Simulation summary

Li$_2$IrSi$_3$ (space group P6$_3$/mmc, hexagonal), neutral N$_{\mathrm{i}}$, 36-atom cell
functional: MS-PBEl
N(E) within ~0.4 eV of E$_F$: 0.260 states/eV per atom

Ag6InAl (space group P4/mmm), Cd substituting for Ag (next to 8 Ag, 2 Al and 2 In), 1 in 24
functional: r²SCAN+SOC
N(E) within ~0.4 eV of E$_F$: 0.278 states/eV per atom

1T-NbS$_2$ (space group P$\bar{3}$m1, trigonal)
functional: optB86b-vdW
N(E) within ~0.4 eV of E$_F$: 0.514 states/eV per atom

Pt$_2$Bi$_3$Te (space group P$\bar{3}$, trigonal), Pb$_{\mathrm{Pt}}$ (next to 6 Bi), 1 in 12
functional: r²SCAN+SOC
N(E) within ~0.4 eV of E$_F$: 0.422 states/eV per atom

Ti$_2$Ga (space group I4/mmm, tetragonal), neutral V$_{\mathrm{Ga}}$, 27-atom cell
functional: PBEsol
N(E) within ~0.4 eV of E$_F$: 0.872 states/eV per atom

HfTi$_2$In (space group P4/mmm, tetragonal)
functional: r2SCAN
N(E) within ~0.4 eV of E$_F$: 1.108 states/eV per atom

Ga$_6$Al$_2$N$_5$P$_3$ (space group Cm, monoclinic), As$_{\mathrm{P}}$ (site 3 of 3), 1 in 6
functional: HSE06
N(E) within ~0.4 eV of E$_F$: 0.021 states/eV per atom

HfNb$_2$Al$_2$ (space group P4/mbm, tetragonal), Si$_{\mathrm{Al}}$, 1 in 12
functional: r2SCAN
N(E) within ~0.4 eV of E$_F$: 0.575 states/eV per atom

Ca$_2$Mg$_3$Ir (space group P6$_3$/mmc, hexagonal)
functional: SG4
N(E) within ~0.4 eV of E$_F$: 0.585 states/eV per atom

Mo$_2$IrCo (space group P4/mmm, tetragonal), Ni$_{\mathrm{Co}}$, 1 in 8
functional: PBEsol
N(E) within ~0.4 eV of E$_F$: 0.784 states/eV per atom

CaZnGe (space group P$\bar{6}$m2, hexagonal)
functional: LDA
N(E) within ~0.4 eV of E$_F$: 0.280 states/eV per atom

L21 MnCo$_2$Ge, Pt$_{\mathrm{Mn}}$, 1 in 8
functional: PBEsol
remark: doubtful: the average over energy may be far from the value at the Fermi level itself, and can even change the other way
N(E) within ~0.4 eV of E$_F$: 0.477 states/eV per atom
spin polarisation of the electronic states near the Fermi level: 24.93 %